First-principles data

| formula | space group | system | theory | remark | result |
|---|---|---|---|---|---|
| ordered ZrSnS3.5Se0.5 | Pm, No. 6 | 2D form, 2 layers thick | DFT-LDA | doubtful: the gap is so narrow that the bands may be crossed or inverted | calculated band gap Eg 0.13 eV |
| Cd2S3Zn | P6_3mc, No. 186 | - | r²SCAN50 | - | calculated max. energy gap near EF 4.976 eV; calculated HOMO-LUMO energy gap ΔEHL 4.976 eV |